r2SCAN+rVV10 run on NiAl2Se4 (space group R-3m, No. 166) finished: elastic constant (C11) = 109 GPa, elastic constant (C12) = 34.5 GPa, elastic constant (C13) = 12.5 GPa, elastic constant (C33) = 49.9 GPa, elastic constant (C44) = 11.2 GPa, elastic constant (C14) = -1.7 GPa
r²SCAN run on Ti6TaAl5 (space group Cmmm) finished: elastic constant (C11) = 240 GPa, elastic constant (C12) = 35.3 GPa, elastic constant (C13) = 116 GPa, elastic constant (C22) = 240 GPa, elastic constant (C23) = 110 GPa, elastic constant (C33) = 146 GPa
r²SCAN run on La2FeGe2 (space group C2/m, No. 12) finished: elastic constant (C11) = 99.0 GPa, elastic constant (C12) = 47.1 GPa, elastic constant (C13) = 34.3 GPa, elastic constant (C22) = 132 GPa, elastic constant (C23) = 38.5 GPa, elastic constant (C33) = 126 GPa
r²SCAN run on TaNb2Si6 (space group C222) finished: elastic constant (C11) = 373 GPa, elastic constant (C12) = 71.0 GPa, elastic constant (C13) = 86.6 GPa, elastic constant (C22) = 375 GPa, elastic constant (C23) = 84.0 GPa, elastic constant (C33) = 476 GPa
r²SCAN run on Y2IrPdSi4 (space group Amm2, No. 38) finished: elastic constant (C44) = 60.6 GPa, elastic constant (C55) = 56.1 GPa, elastic constant (C66) = 45.6 GPa
r²SCAN run on Sc6CS2 (space group P2_1/c, No. 14) finished: elastic constant (C46) = 1.2 GPa
r²SCAN run on Y2CoCuGe4 (space group Amm2) finished: elastic constant (C44) = 46.0 GPa, elastic constant (C55) = 52.7 GPa, elastic constant (C66) = 50.1 GPa
r2SCAN+U run on CrSiO2 (space group P2/c, No. 13) finished: elastic constant (C11) = 374 GPa, elastic constant (C12) = 110 GPa, elastic constant (C13) = 76.9 GPa, elastic constant (C22) = 218 GPa, elastic constant (C23) = 81.7 GPa, elastic constant (C33) = 275 GPa
r²SCAN run on YHg2 (space group P6/mmm, No. 191) finished: elastic constant (C11) = 149 GPa, elastic constant (C12) = 65.2 GPa, elastic constant (C13) = 43.6 GPa, elastic constant (C33) = 89.5 GPa, elastic constant (C44) = 28.1 GPa
r2SCAN+rVV10 run on KAs4O6Br (space group P6/mmm, No. 191) finished: elastic constant (C11) = 167 GPa, elastic constant (C12) = 63.3 GPa, elastic constant (C13) = 10.6 GPa, elastic constant (C33) = 42.7 GPa, elastic constant (C44) = 5.1 GPa
r²SCAN run on La2RhCu (space group P2_1/m, No. 11) finished: elastic constant (C46) = 5.0 GPa
r²SCAN run on Ti6CP2 (space group C2/m, No. 12) finished: elastic constant (C46) = -16.9 GPa
r²SCAN run on SrRhPdGe2 (space group I-4m2) (remark: elastically unstable) finished: elastic constant (C11) = 144 GPa, elastic constant (C12) = 42.1 GPa, elastic constant (C13) = 65.9 GPa, elastic constant (C33) = 109 GPa, elastic constant (C44) = 54.1 GPa, elastic constant (C66) = -0.7 GPa
r²SCAN run on ScMgNiZn (space group F-43m, No. 216) finished: elastic constant (C11) = 127 GPa, elastic constant (C12) = 71.0 GPa, elastic constant (C44) = 62.4 GPa
r2SCAN+rVV10 run on Ba2Ag2S3 (space group C2/m, No. 12) finished: elastic constant (C11) = 80.6 GPa, elastic constant (C12) = 18.2 GPa, elastic constant (C13) = 41.0 GPa, elastic constant (C22) = 107 GPa, elastic constant (C23) = 56.5 GPa, elastic constant (C33) = 77.3 GPa
r²SCAN run on Ba6Nb2O11 (space group P1, No. 1) finished: elastic constant (C45) = 2.0 GPa, elastic constant (C46) = -0.6 GPa, elastic constant (C56) = -0.2 GPa